DFT results

| crystal | space group | measured | functional | heat of formation [eV per atom] |
|---|---|---|---|---|
| Hg$_8$O$_{16}$YZn$_7$ | C2/m | - | r2SCANh | -1.11 |
| Pr12Ni6In | Im-3 | - | r²SCAN | -0.26 |
| ScMo | Pmma | - | r²SCAN | 0.26 |
| Hg$_5$SeTe$_4$ | R3m | - | r²SCAN | -0.20 |
| red zinc diphosphide | - | formation enthalpy = -101.7 kJ/mol, or -0.3513 eV/atom (tetragonal, 298 K) | r²SCAN | -0.33 |
| Zr4InC2 | Cmcm | - | r²SCAN | -0.71 |
| FeZn6 | C2/m | - | r²SCAN | 0.03 |
| CuGa3As2Te2 | Fmm2 | - | HSE06+D3 | -0.32 |
| CuGa$_2$O$_{12}$Se$_4$ | P2$_1$/c | - | r2SCAN+U+rVV10 | -1.22 |
| Ce$_2$O$_7$Y$_2$ | Fd-3m | - | r²SCAN | -3.62 |
| MgHgSeS | R3m | - | r²SCAN | -0.89 |
| Ag2InAlTe4 | I-4 | - | r²SCAN | -0.41 |
| Ga$_2$SiTe | I-42d | - | optB86b-vdW | -0.12 |
| MoPbTi$_2$ | P4/mmm | - | r2SCAN+rVV10 | -0.17 |
| AsCuGa2S2 | No. 119 | - | HSE | -0.60 |
| MgHg2CdTe4 | I-4 | - | r2SCAN+rVV10 | -0.46 |
| Ba2CuZn | P63/mmc | - | vdW-DF-cx | -0.12 |
| AgAu$_5$ | C2/m | - | r²SCAN | -0.04 |
| wurtz-stannite CdLi$_2$S$_4$Si | - | - | r²SCAN | -1.14 |
| GaNO$_2$Zn$_2$ | Cmc2$_1$ | - | HSE | -1.21 |
| Li$_4$Se$_8$Sn$_3$ | R-3m | - | r²SCAN | -0.82 |
| AlMg$_2$Tm$_3$ | Cmmm | - | r²SCAN | -0.22 |
| FeRh3Al4 | P4/mmm | - | r²SCAN | -0.92 |
| Ag$_2$SiTe$_3$ | Cc | - | r2SCAN+rVV10 | -0.08 |